Simulation summary

* MgCdSSe [Pmm2, No. 25], biaxial ε∥ = +1.6%, (010) plane: r2SCAN (remark: without LO-TO splitting) top optical phonon 316 cm-1
* Ta4Mo3 [P6/mmm], on the lattice of Ta4Cr3: SevenNet-l3i5 (machine-learned potential) (remark: without LO-TO splitting) top optical phonon 370 cm-1
* IrPt4 [I4/m, No. 87]: PBEsol (remark: without LO-TO splitting) top optical phonon 180 cm-1
* BaLaS2F [P4/nmm], +0.5% biaxial strain in the (100) plane: revPBE0 (remark: without LO-TO splitting) top optical phonon 371 cm-1
* Cu5Si [R32]: r2SCAN (remark: without LO-TO splitting) top optical phonon 288 cm-1
* Pb3Ga3Ge2SbO14 [P321]: PBEsol (remark: without LO-TO splitting) top optical phonon 803 cm-1
* In2Al2NP3 [Amm2, No. 38], cell parameters taken from In2Al2NAs3: PET-OMAD-S (machine-learned potential) (remark: without LO-TO splitting) top optical phonon 533 cm-1
* KBaSb [P4/nmm, No. 129]: rVV10 (remark: without LO-TO splitting) top optical phonon 122 cm-1
* B2 YZn: PBEsol (remark: without LO-TO splitting) top optical phonon 145 cm-1
* Zr3C2S [P63/mmc, No. 194]: PBEsol (remark: without LO-TO splitting) top optical phonon 585 cm-1
* TaW3C2N2 [P3m1, No. 156]: PBEsol (remark: without LO-TO splitting) top optical phonon 694 cm-1
* AlBP2 [P-4m2, No. 115], cell parameters taken from AlBAs2: r2SCAN (remark: without LO-TO splitting) top optical phonon 624 cm-1
* Ge2Si3 [R3m]: GFN1-xTB (tight binding) (remark: without LO-TO splitting) top optical phonon 438 cm-1
* ordered Sr0.5Ca0.5Cl2 [Cmmm, No. 65]: PBEsol (remark: without LO-TO splitting) top optical phonon 240 cm-1
* Pt5NiSi3 [Amm2]: PBEsol (remark: without LO-TO splitting) top optical phonon 417 cm-1
* NbS [P-6m2], +2% biaxial strain in the (10-10) plane: r2SCAN (remark: without LO-TO splitting) top optical phonon 342 cm-1
* ε-Ti2N [P42/mnm, No. 136], biaxial ε∥ = -3%, (110) plane: LDA (remark: without LO-TO splitting) top optical phonon 763 cm-1
* Hf2Si [I4/mcm, No. 140], biaxial ε∥ = +1.2%, (001) plane: PBEsol (remark: without LO-TO splitting) top optical phonon 357 cm-1
* Cd5ZnSSe5 [R3], +0.5% biaxial strain in the (0001) plane: HSE12s (remark: without LO-TO splitting) top optical phonon 269 cm-1
* Ca4TeSeF4 [Cmmm, No. 65]: HSE06 (remark: without LO-TO splitting) top optical phonon 370 cm-1
* BiGaO3 [R-3, No. 148]: rVV10 (remark: doubtful: it relaxed to a cell whose proportions differ from the given one's by over 8%; without LO-TO splitting) top optical phonon 635 cm-1
* Mg2AuGa3 [Pmm2, No. 25]: PET-OMat-S (machine-learned potential) (remark: doubtful: it relaxed to a cell whose proportions differ from the given one's by over 8%; without LO-TO splitting) top optical phonon 220 cm-1
* CaSn4Se3S2 [Cm, No. 8]: PBEsol (remark: without LO-TO splitting) top optical phonon 212 cm-1
* TaNi6Cd [P4/mmm, No. 123], cell parameters taken from TaNi6In: PBEsol (remark: without LO-TO splitting) top optical phonon 257 cm-1